{"formula": "Br4HgPb2(110) slab", "sg": "C2/m, #12", "case": "slab thickness = 4.2 Å", "xc": "HSE06", "calculated band-gap energy [eV]": 3.12}
{"formula": "ordered Ta0.75Nb0.25Co3", "sg": "Cmmm, #65", "case": "Vac_Ta⁰ center (site 1 of 2), supercell of 32 atoms", "xc": "r²SCAN", "density of states N(E) averaged over approximately EF ± 0.4 eV [states/eV per atom]": 0.659, "near-EF spin polarization [%]": -82.94, "net spin magnetization integrated over the cell [μ_B]": 19.39, "maximum local spin moment [μ_B]": 1.353}
{"formula": "Cs2Ge3Te5(010) slab", "sg": "C2/m, #12", "case": "slab thickness = 8.7 Å", "xc": "PBEsol", "ionization potential [eV]": 4.21}
{"formula": "Mg3Rh4Ti(11-20) slab", "sg": "R-3m, #166", "case": "slab thickness = 6.5 Å", "xc": "r²SCAN+D3(BJ)", "E_vac − EF [eV]": 4.34}
{"formula": "AlAs5In6P2", "sg": "R3m, #160", "case": "Si_As center (site 5 of 5), doped with 20% silicon", "xc": "r²SCAN", "lattice parameter a [Å]": 4.231, "c-axis length [Å]": 72.92, "mean distance between the dopant and its 4 nearest neighbours [Å]": 2.561, "relative change in volume per atom [%]": 0.220}
{"formula": "AuNi6Zn5", "sg": "P2/m, #10", "xc": "PBEsol", "minimum optical phonon frequency ω_min at the Γ point (imaginary modes negative) [cm-1]": 64.64}
{"formula": "Co2RhSc3(101) slab", "sg": "P4/mmm, #123", "case": "slab thickness = 5.9 Å", "xc": "PBEsol", "remark": "doubtful", "density of states N(E) averaged over approximately EF ± 0.2 eV [states/eV per atom]": 0.746, "near-EF spin polarization [%]": -2.41}
{"formula": "Cs2F6GaRb(110) slab", "sg": "Fm-3m, #225", "case": "slab thickness = 9.7 Å", "xc": "PBEsol", "calculated band-gap energy [eV]": 5.26}
{"formula": "Pd4Te", "sg": "Fdd2, #43", "experimental value": "Pd4Te (primitive cubic): density = 11.4 g/cm³ (pycnometry)", "xc": "PBEsol", "lattice parameter a [Å]": 9.612, "b lattice parameter [Å]": 13.24, "c-axis length [Å]": 5.040, "theoretical density [g/cm3]": 11.46, "mean nearest-neighbour (NN) spacing [Å]": 2.644, "minimum distance between any two atoms [Å]": 2.643}
{"formula": "Co2Fe4MnNi", "sg": "I4/mmm, #139", "case": "Vac_Mn⁰ center, 32-atom cell, chemical potentials of the pure elements", "xc": "BEEF-vdW", "remark": "doubtful: it includes the strain energy of another functional's geometry", "defect formation enthalpy ΔHf [eV]": 1.23}
{"formula": "PtTa(001) slab", "sg": "Pmma, #51", "case": "slab thickness = 10.0 Å", "xc": "PBEsol", "density of states N(E) averaged over approximately EF ± 0.2 eV [states/eV per atom]": 0.935}
{"formula": "AsIn6N2P3", "sg": "Cm, #8", "case": "Si_As center, on 1 of 4 sublattice sites", "xc": "HSE06", "remark": "doubtful", "net spin magnetization integrated over the cell [μ_B]": 1}
{"formula": "Ag12GaSn3", "sg": "P4/mmm, #123", "case": "Vac_Ag⁰ center (site 1 of 5), supercell of 32 atoms", "xc": "r²SCAN", "density of states N(E) averaged over approximately EF ± 0.4 eV [states/eV per atom]": 0.307}
{"formula": "Cu3O4Sr", "sg": "Cmmm, #65", "case": "Vac_Sr⁰ center, supercell of 32 atoms", "xc": "BEEF-vdW", "remark": "doubtful: the moment doesn't fit the electron count, so bands are partly filled on this k-mesh", "calculated ε(lowest unoccupied) − ε(highest occupied) [eV]": 0.000}
{"formula": "CaGe3O9Sn", "sg": "C2, #5", "xc": "PBEsol+D3(BJ)", "remark": "doubtful: it includes the strain energy of another functional's geometry", "E_f [eV atom⁻¹]": -1.90}
{"formula": "Ga3PdSn(010) slab", "sg": "P21/m, #11", "case": "slab thickness = 7.8 Å", "xc": "HSE06", "density of states N(E) averaged over approximately EF ± 0.2 eV [states/eV per atom]": 0.209}